Crystal; Space group; Method; Magnetic moment [μB/atom]
HfMnTi; Imma; r²SCAN; 0.3
La2LiO6W; P2_1/c; r2SCAN+U; 0.0
CoNbNiPt; Pmmm; r²SCAN; 0.0
YTi4Ir5; P4/mmm; r²SCAN; 0.0